[r2SCAN+rVV10] MgSnSe2 [P63mc]: volume = 28.1 Å³ per atom
[DFT-HSE06] Ag4CaP2 [Cmmm], +1.6% (001) biaxial strain, out-of-plane dimension fixed (remark: without LO-TO splitting): top optical phonon = 389 cm⁻¹
[MACE-MPA-0 (machine-learned potential)] rutile-type ruthenium dioxide, shear strain of +5.4% between the [110] and [001] directions: energy relative to the unstrained cell = 8.224 meV/atom, shear stress = 4.425 GPa
[rVV10] CuC2N3 (copper(I) dicyanamide) [Cmcm], biaxial ε∥ = +2%, (010) plane (remark: doubtful: it relaxed to a cell whose proportions differ from the given one's by over 8%): volume = 13.6 Å³ per atom
[DFT-HSE06] PdCaO3 [P63mc], same cell size and shape as BaPdO3: computed band gap = 3.41 eV
[BLYP] Pd2Pt8WCr [Fmmm] (remark: doubtful: it includes the strain energy of another functional's geometry): energy of mixing from WPt4Pd and CrPt4Pd in the Pmmm structure = -4.166 meV/atom
[DFT (LDA)] YKS2 [P-3m1]: energy of formation = -2.02 eV per atom
[DFT-PBEsol] Ga4CdP4S [R3m]: elastic constant C13 = 42.07 GPa, elastic constant C33 = 164.2 GPa, elastic constant C44 = 36.53 GPa, Poisson's ratio (Hill average) = 0.269, longitudinal speed of sound in a polycrystal = 5.623 km/s, transverse speed of sound in a polycrystal = 3.159 km/s